Calculated properties

Within HSE06 on r2SCAN geometries, a Ga atom (bonded to 4 O; to 5 O without the defect; 2.39 Å from the defect) at an O vacancy (charge +2; the missing O was bonded to 2 Ga and 1 Zn; nearest metals Ga at 2.3 Å, Zn at 2.4 Å, Ga at 2.4 Å, Ga at 3.1 Å and In at 3.5 Å) in amorphous InGaZnO4 (remark: such values missed their lab check; a learned potential made the glass; the sign means little, as η is near 1) is found to have a ⁷¹Ga C_Q of -8.1 MHz.